Computed values

HSE06 ΔSCF on r2SCAN+rVV10 geometries gives a surface O atom (bonded to H and Si; 0.4 Å below the surface's top heavy atom; one of 4 alike) of amorphous SiO2 surface at a coverage of 4.1 OH per nm² (remark: its lab check passed, but had no case like this; one small patch, and a learned potential made the glass; the surface is metastable, as it has a lower form) an O 1s binding energy (referenced to the vacuum level, calibrated to one measured line) of 538.91 eV and an O 1s chemical shift referenced to the substrate's own O 1s line of 0.74 eV.
r2SCAN ΔSCF on r2SCAN+rVV10 geometries gives an O atom (bonded to C, and to Hf of the surface) of intact adsorbed hexafluoroacetylacetone (enol) on hydroxylated monoclinic HfO2(-111) surface (2.3 terminal OH/nm², 2.3 bridging OH/nm²) (surface coverage 0.76 nm⁻²) (remark: its lab check passed, but had no case like this; at best metastable, as a reacted form is lower; a bond of the surface opens) an O 1s core ionization energy (relative to the vacuum level of the surface with no adsorbate, calibrated using one experimental peak) of 536.82 eV, an O 1s chemical shift referenced to the substrate's own O 1s line of 1.62 eV, an initial-state O 1s chemical shift referenced to the substrate signal of 0.84 eV and a final-state (screening) contribution to the O 1s binding energy shift from the substrate line of 0.78 eV.